Computed values

Formula & Symmetry & Method & Magnetization M [Bohr magnetons per atom] \\
\hline
Ti$_2$NbAu$_2$B$_4$ & P-3m1 & r2SCAN & 0.00 \\